Computed values

ordered W0.5Mo0.5Pt2, (110)-cut slab, ~8 Å thick, outermost Mo replaced by Ti by PBEsol → average DOS within approximately ±0.2 eV of the Fermi level 0.883 states/eV per atom
Ta8Pd (I4/mmm) by LDA → average DOS within approximately ±0.2 eV of the Fermi level 0.765 states/eV per atom